Y₂NiGa intermetallic in P4/mmm, No. 123 (on the lattice of Sc2NiGa) was studied in r2SCAN, where its average nearest-neighbor distance equals 2.789 angstrom and its ⟨d⟩ from the Y site to its 14 NNs equals 3.004 angstrom.
Within r2SCAN, copper cadmium gallium sulfide (CuCd₂GaS₄) in Pmn2₁, No. 31 (on the lattice of CuCd2GaSe4) is found to have an average nearest-neighbor distance of 2.433 angstrom and a ⟨d⟩ from the S site to its 4 NNs of 2.546 angstrom.
Within PBEsol, manganese rhodium arsenide (MnRhAs) in P6̄2m, No. 189 (spins 120° order) is found to have an average nearest-neighbor distance of 2.460 angstrom.
LiVBr4 in P2/m (spins up-up-down) was studied in rVV10, where its average nearest-neighbor distance equals 2.583 angstrom.
Within r2SCAN, MgHCl in P6₃/mmc, No. 194 (+2.25% biaxial strain in the (11-20) plane, other dimensions held) is found to have an average nearest-neighbor distance of 2.057 angstrom, a shortest H–X distance (X in the first shell) of 1.812 angstrom and a maximum distance from H to its first-shell neighbors of 1.812 angstrom.
Within r2SCAN, NiFe2Se4 in C2/m (-2.25% biaxial strain in the (001) plane, other dimensions held) (remark: doubtful) is found to have an average nearest-neighbor distance of 2.438 angstrom, a shortest Fe–X distance (X in the first shell) of 2.414 angstrom and a maximum distance from Fe to its first-shell neighbors of 3.005 angstrom.
Within r2SCAN, HfTiW2C3 in Cm (on the lattice of TiNbW2C3) is found to have an average nearest-neighbor distance of 2.114 angstrom and a ⟨d⟩ from the Hf site to its 5 NNs of 2.227 angstrom.
Within r2SCAN, NbNiMo4 in Cmmm (on the lattice of NbWMo4) is found to have an average nearest-neighbor distance of 2.708 angstrom and a ⟨d⟩ from the Ni site to its 8 NNs of 2.785 angstrom.
C₆Al₂Cl₁₀N₂S₄ in P1̄, No. 2 (+2% uniaxial strain along [001], other dimensions held) was studied in HSE06+D3, where its average nearest-neighbor distance equals 1.758 angstrom, its shortest S–X distance (X in the first shell) equals 1.545 angstrom and its maximum distance from S to its first-shell neighbors equals 1.705 angstrom.
Within r2SCAN, Pb₃Si₃N₈ in P6̄, No. 174 (on the lattice of Ge3Si3N8) is found to have an average nearest-neighbor distance of 1.790 angstrom and a ⟨d⟩ from the Pb site to its 4 NNs of 2.089 angstrom.
cobalt iron silicide (Co₂FeSi) in Fm3̄m, No. 225 (+3% uniaxial strain along [111], other dimensions held) was studied in PBEsol, where its average nearest-neighbor distance equals 2.408 angstrom, its shortest Fe–X distance (X in the first shell) equals 2.411 angstrom and its maximum distance from Fe to its first-shell neighbors equals 2.466 angstrom.
Within HSE06, In2Si2O7 in Fd-3m (+2% biaxial strain in the (001) plane, other dimensions held) is found to have an average nearest-neighbor distance of 1.884 angstrom, a shortest Si–X distance (X in the first shell) of 1.811 angstrom and a maximum distance from Si to its first-shell neighbors of 1.832 angstrom.
C₈H₈BrNO₂ in P2₁, No. 4 (+6.75% shear strain between [100] and [010]) was studied in r2SCAN+D3(BJ), where its average nearest-neighbor distance equals 1.185 angstrom, its shortest O–X distance (X in the first shell) equals 1.227 angstrom and its maximum distance from O to its first-shell neighbors equals 1.437 angstrom.
Within PBEsol, Ga6AlN3As4 in R3m (on the lattice of In6AlN3As4) is found to have an average nearest-neighbor distance of 2.387 angstrom and a d_avg (Ga site to first-shell neighbours) of 2.601 angstrom.
Within r2SCAN, V₁₁Co intermetallic in Immm, No. 71 (+2.4% uniaxial strain along [001], other dimensions held) is found to have an average nearest-neighbor distance of 2.556 angstrom, a shortest V–X distance (X in the first shell) of 2.551 angstrom and a maximum distance from V to its first-shell neighbors of 2.608 angstrom.
Within r2SCAN+D3(BJ), H₂VO₃ in C2/c, No. 15 (spins alternating (001) planes) (remark: doubtful) is found to have an average nearest-neighbor distance of 1.217 angstrom.